Calculated properties

non-crystalline In–Ga–Zn oxide with [In]:[Ga]:[Zn] = 2:1:1, metal with a share of the trapped electrons at an O vacancy (charge 0) / r2SCAN (remark: such values missed their lab check; a learned potential made the glass; some sites may ionize in a larger cell) / absolute ⁶⁷Zn C_Q (mean of 5 sites where that metal is Zn): 23.7 MHz / smallest absolute ⁶⁷Zn quadrupole coupling constant C_Q among 5 sites occupied by Zn: 14.6 MHz / maximum absolute nuclear quadrupole coupling constant C_Q of zinc-67 among 5 sites where that atom is zinc: 44.8 MHz / variability (1 SD) in the magnitude of the ⁶⁷Zn QCC (C_Q) across 5 Zn-occupied sites: 12.3 MHz / gallium-71 quadrupolar coupling magnitude C_Q averaged across 16 sites where the atom is gallium: 18.5 MHz / ⁷¹Ga nuclear quadrupole coupling constant C_Q (smallest absolute value, 16 sites with Ga in that position): 11.7 MHz
amorphous InGaZnO4, metal atom (of those within 4 Å) whose 1s level changes most at an O vacancy (charge +2) / r2SCAN (remark: such values missed their lab check; a learned potential made the glass; some sites include a lasting rearrangement of the glass) / absolute ⁶⁷Zn C_Q (mean of 32 sites where that metal is Zn): 35.8 MHz / smallest absolute ⁶⁷Zn quadrupole coupling constant C_Q among 32 sites occupied by Zn: 11.1 MHz / maximum absolute nuclear quadrupole coupling constant C_Q of zinc-67 among 32 sites where that atom is zinc: 58.4 MHz / variability (1 SD) in the magnitude of the ⁶⁷Zn QCC (C_Q) across 32 Zn-occupied sites: 14.4 MHz / size of the quadrupole coupling C_Q of ⁶⁷Zn (mean over the 12 sites where it's bonded to 3 O): 50.0 MHz / size of the quadrupole coupling C_Q of ⁶⁷Zn (mean over the 20 sites where it's bonded to 4 O): 27.3 MHz